Simulation summary

SnGe₄Si₇ in No. 1 | GFN1-xTB (tight binding) | theoretical ε(lowest unoccupied) − ε(highest occupied): 0.156 eV
In₂PAs in No. 6, neutral arsenic monovacancy (V_As) (site 2 of 3), simulation box of 24 atoms | PBE | theoretical ε(lowest unoccupied) − ε(highest occupied): 0.000 eV
C, sheet | HSEsol | theoretical ε(lowest unoccupied) − ε(highest occupied): 0.000 eV
zinc-blende InSb in F-43m, Hg substituting for In, 25% Hg | PBE+D3 | theoretical ε(lowest unoccupied) − ε(highest occupied): 0.000 eV